Simulation summary

compound; theory; first-electron thermal trap depth below the CBM [eV]; optical trap energy of the first electron [eV]; U value of the defect [eV]; binding energy E_bind [eV]
fourfold vacancy beside Sr in polar HfO2 at Δμ(O) = −3 eV; r2SCAN (Freysoldt); 1.63; 2.72; 0.480; 1.82